formula & case & theory & remark & stable charge state throughout the Si band gap [e] \\
\hline
Si dangling bond (backed by three O) with Sb in place of the Si near the interface of SiO2 on Si(110) & 4.3 angstroms inside the SiO$_2$ (amorphous) from interface 2 & HSE06 & one site in one model; shallow levels aren't counted & 0.00 \\
Si on Hf's site near the interface of HfO2 on Si(001) & lower Si(001) face, interface 2 with a-HfO$_2$, site 2.9 Å into the HfO$_2$, bonded to 6 O & TASK & one site in one model; shallow levels aren't counted; includes a wider rearrangement of the stack & 0.00 \\
an O vacancy near the interface of ZrO2/SiO2 on Si(001) & 0.4 Å into the amorphous SiO2 from interface 3, the second interface of SiO2 with ZrO2, at a site bonded to 1 Si + 2 Zr & TASK & one site in one model; shallow levels aren't counted & 0.00 \\
Zr on Si's site near the interface of Hf0.5Zr0.5O2/SiO2 on Si(001) & 0.8 Å into amorphous SiO$_2$ from interface 3 (second SiO$_2$/Hf$_{0.5}$Zr$_{0.5}$O$_2$ interface), site bonded to 4 O & HISS & one site in one model; shallow levels aren't counted & 0.00 \\
O vacancy with added 2 H near the interface of HfO2/SiO2 on Si(001) (model 2) & 0.0 Å into the silicon from its upper (001) interface with SiO$_2$ (interface 1) & r2SCAN & one site in one model; shallow levels aren't counted & 0.00 \\
Si on Al's site near the interface of Al2O3 on Si(001) & lower Si(001) face, interface 2 with a-Al$_2$O$_3$, site 7.1 Å into the Al$_2$O$_3$, bonded to 5 O & TASK & one site in one model; shallow levels aren't counted; includes a wider rearrangement of the stack & 1 \\
V_Si(H)_4 complex in the near-interface region of Si$_3$N$_4$ on Si(001) & located in Si, interface 1 at a distance of 1.2 Å & HSE06 & one site in one model; shallow levels aren't counted & 0.00 \\
N on Si's site with added H near the interface of Si4O5N2 on Si(001) & 2.1 Å into the Si from interface 1 & r2SCAN & one site in one model; shallow levels aren't counted; the passivant doesn't stay bonded at the defect; includes a wider rearrangement of the stack & 0.00 \\